Calculated properties

optB88-vdW//r2SCAN+rVV10 gives the reaction O-[C5H13O2Si]* + Hf(NMe2)4 → O-Hf(NMe2)3* + [C5H13O2Si]NMe2 (Hf(NMe2)4 = tetrakis(dimethylamido)hafnium) at a full inhibitor layer of trimethoxy(propyl)silane (bound by Si(nPr)(OMe)3 + H* → SiC5H13O2* + CH4O; 2.8 per nm²), less one molecule per cell, on amorphous SiO2 film surface with an areal OH density of 4.1/nm² (1.45 nm² cell) (remark: not checked against measurements; an unconfirmed saddle; one patch of a glass that a learned potential made; the slab has a lower form) an apparent barrier (transition state vs. separated reactants) of 0.96 eV and an activation barrier from the adsorbed state of 2.20 eV. LAK on r2SCAN geometries gives an H atom (neighbours Zn at 1.74 Å (which has 4 O), Zn at 1.79 Å (4 O), In at 2.30 Å (6 O); nearest O at 2.24 and 2.36 Å) with the most spin in its sphere at interstitial H (charge 0; as H on metal; nearest metals Zn at 1.7 Å, Zn at 1.8 Å, In at 2.3 Å, In at 2.7 Å and Zn at 3.5 Å) in amorphous In-Zn oxide (In:Zn = 1:2) (remark: a learned potential made the glass; this form is never the stable one in HSE06) a ¹H a_iso of 766 MHz, a ¹H hyperfine coupling tensor principal component (smallest in magnitude) of 763 MHz, a principal value of A(¹H) with the second-largest magnitude of 766 MHz and a ¹H hyperfine coupling tensor principal component (largest in magnitude) of 768 MHz. r2SCAN+rVV10 predicts that a 4-layer-thick MoS2 sheet with an AbA-BcB-CaC-AbA stacking arrangement (sites lettered from the bottom, anions in capitals) (remark: not checked against measurements) has a difference in mean electrostatic potential at the atomic sites (layer 2 minus layer 1, counted from the bottom) of -46.9 mV, a net electron transfer from layer 1 to the overlying layer 2 of 1.68 ×10¹² cm⁻², a difference in mean electrostatic potential at the atomic sites (layer 3 minus layer 2, counted from the bottom) of -56.2 mV, a net electron transfer from layer 2 to the overlying layer 3 of 1.76 ×10¹² cm⁻², a difference in mean electrostatic potential at the atomic sites (layer 4 minus layer 3, counted from the bottom) of -62.4 mV and a net electron transfer from layer 3 to the overlying layer 4 of 1.78 ×10¹² cm⁻². rev-vdW-DF2 gives *AlCl2F → *AlClF + *Cl on the Al/Ni-terminated NiAl(110) facet an aluminum-chlorine distance in the activated complex (bond being broken) of 3.28 Å, a magnitude of the TS imaginary frequency with the slab atoms held fixed of 43 1/cm, a net Bader charge of the adsorbate at the transition state of -0.56 e and a ZPE difference between transition state and initial state of -0.02 eV. LAK ΔSCF on r2SCAN geometries predicts that an O atom (neighbours Ga at 1.82 Å (which has 4 O), In at 2.05 Å (5 O), In at 2.25 Å (4 O); 3.21 Å from the defect) at an O vacancy holding one H (charge -1; as H on metal; the missing O was bonded to 2 In and 1 Ga; nearest metals In at 1.9 Å, Ga at 1.9 Å, In at 2.1 Å, Zn at 3.9 Å and Zn at 3.9 Å) in amorphous InGaZnO4 of low density (5.53 g/cm³) (remark: not checked against measurements; a learned potential made the glass; metals trap two of the electrons, and in HSE06 such forms are almost never as stable as charge +1; without the cell's charged background, about 0.2 eV higher per unit of positive charge) has an O 1s core-level shift (CLS) from the mean O binding energy in the pristine film of -0.68 eV. DFT-r2SCAN predicts that an In atom (bonded to 5 O and 1 H; to 6 O without the defect; 1.88 Å from the defect) at an O vacancy holding two H (charge 0; as two H on metals; the missing O was bonded to 3 In and 1 Ga; nearest metals Ga at 1.9 Å, In at 2.3 Å, In at 2.6 Å, In at 2.6 Å and Ga at 3.3 Å) in amorphous In-Ga-Zn oxide (In:Ga:Zn = 2:1:2) (remark: such values missed their lab check, which had only other elements; a learned potential made the glass) has a ¹¹⁵In quadrupolar coupling constant C_Q of -224 MHz and an EFG asymmetry parameter η of 0.58. r2SCAN-D4//ωB97X-D3(BJ) gives the gas-phase dissociative ionization e⁻ + HfCpMe3 → HfMe3⁺ + Cp + 2 e⁻ (remark: not checked against measurements) a thermochemical threshold Eth(0 K) of 10.67 eV. harmonic transition-state theory on r2SCAN+rVV10//rev-vdW-DF2 predicts that the reaction Ru(Me-amd)* → Ru* + Me-amd* on Ru(10-15) (Me-amd: N,N'-dimethylacetamidinate) (remark: the same calculation in rev-vdW-DF2 missed its lab check on barriers; no saddle was found on the path) has a log10(k1/s⁻¹), forward step, T = 200 °C of 10.6, a log10(k1/s⁻¹), forward step, T = 300 °C of 11.2, a log10(k1/s⁻¹), forward step, T = 400 °C of 11.6 and a base-10 logarithm of the per-site reverse rate constant in s⁻¹ at 300 °C and unit coverages of 9.3. HSE06 on r2SCAN+rVV10 geometries predicts that tetragonal (P42/nmc) Hf0.5Zr0.5O2 with Al on 12.5% of the cation sites and compensating vacancies on 3.12% of the O sites (clamped to the polar phase's (001) plane at +2% biaxial strain, in its own lowest orientation, one quasi-random Hf14Zr14Al4O62 cell) (remark: not checked against measurements; the tetragonal cell is distorted, and is tetragonal only on average) has a calculated band gap Eg (counting any defect levels) of 5.33 eV. DLPNO-CCSD(T)/CBS//B3LYP-D4 plus ωB97M-V/SMD solvation with no outer waters and a literature proton hydration energy predicts that the reaction [Ge(C6H4O2)(OH)2(H2O)](aq) ⇌ [Ge(C6H4O2)(OH)3]⁻(aq) + H⁺(aq) (ligand, in any protonation state: catecholate) (remark: the same calculation in ωB97M-V/SMD missed its lab check; the method's mean absolute error on like measurements is 4.4 log units) has a −log Ka at 25 °C of 2.3. ωB97M(2)//PBE0-D3(BJ) predicts that the gas-phase reaction Ru(EtCp)Me(CO)2 + H2 → RuHMe(CO)2 + EtCpH (remark: not checked against measurements; far from the other functionals) has a reaction enthalpy ΔHr at T = 298 K of 264.7 kJ/mol. r2SCAN+rVV10 with HSE06 band edges + a hydrogenic model with r2SCAN's band mass predicts that interstitial Mg in rhombohedral InSe (in the growth that favours it most, with chemical potentials relative to the elements of -1.64 eV for Mg) (remark: a lower state may be missing; not checked against measurements) has a defect formation energy at the valence band maximum (q = +1) of 0.88 eV.